DFT results

Formula & Case & Method & Remark & ΔETS relative to the clean surface (gas-phase reference for both) [eV] \\
\hline
the reaction HCOOH* → HCOO* + H* on Ru(10-15) precovered with 1.2 chd per nm² & 1.69 nm² cell, chd: 1,3-cyclohexadiene & optB88-vdW//rev-vdW-DF2 & the same calculation in rev-vdW-DF2 missed its lab check on clean surfaces' barriers; the clean surface's cell may differ in width & 0.02 \\
reaction Rh(CH2CHCHCH2)(Cp)* → Rh(CH2CHCHCH)(Cp)* + H* on Rh(111) precovered with 12.7 H per nm² & cell cross-section 1.57 nm^2 & r2SCAN+rVV10//rev-vdW-DF2 & the same calculation in rev-vdW-DF2 missed its lab check on clean surfaces' barriers; the slab's lower magnetic state isn't used; it binds differently on the clean surface & 1.51 \\
loss of one H atom from adsorbed CH3OH to the Mo(321) surface, leaving CH2OH* and H*, at a C6H6 precoverage of 1.2 per nm² & cell cross-section 1.67 nm^2 & optB88-vdW//rev-vdW-DF2 & the same calculation in rev-vdW-DF2 missed its lab check on clean surfaces' barriers; the clean surface's cell may differ in width & 0.01 \\
Ir(acac)(CO)2_ad → Ir(CH3C(O)CC(CH3)O)(CO)2_ad + H_ad on iridium (111) bearing 5.6 preadsorbed NH per nm² & 1.61 nm² cell, acac: acetylacetonate & optB88-vdW//rev-vdW-DF2 & the same calculation in rev-vdW-DF2 missed its lab check on clean surfaces' barriers; the layer has a lower arrangement that the search missed; the barrier may be far too high, as the path may not begin at the reactant's lowest pose; the layer rearranges into a higher form than its reference, and a lower one may exist; the search may have missed a lower arrangement of the layer; it binds differently on the clean surface & 0.80 \\